Computed values

formula, symmetry, case, method, G0W0 correction to the HSE06 band gap [eV]
magnesium selenide, I-43m, -, derived from G0W0@HSE06, 1.29
KSi, I-43m, start: HSE06, derived from G0W0@HSE06, 0.86
Rb3ZnP2H, Cm, start: HSE06, derived from G0W0@HSE06, 0.79
NaSnP, P6_3mc, -, derived from G0W0@HSE06, 0.32
Rb2Sr2NF3, R-3m, start: HSE06, derived from G0W0@HSE06, 1.12
rocksalt barium selenide, Fm-3m, start: HSE06, derived from G0W0@HSE06, 0.99
BaBiF6, R-3, start: HSE06, derived from G0W0@HSE06, 2.15
Ta3Cl7, Cmce, start: HSE06, derived from G0W0@HSE06, 0.70
BaCaAsF, P4/nmm, start: HSE06, derived from G0W0@HSE06, 0.80
rubidium peroxide, Immm, -, derived from G0W0@HSE06, 1.63
Cs2H17, Pmm2, -, derived from G0W0@HSE06, 2.56
La(SeO4)Br, Pc, start: HSE06, derived from G0W0@HSE06, 1.67
indium(I) chloride, Pnma, start: HSE06, derived from G0W0@HSE06, 0.75
Ba4(Se2)(SeH)2F4, I4/mmm, -, derived from G0W0@HSE06, 1.43
ScAl4CON3, R3m, start: HSE06, derived from G0W0@HSE06, 0.68
iron(II) chromate, I-4, start: HSE06, derived from spin-polarised G0W0@HSE06, 0.46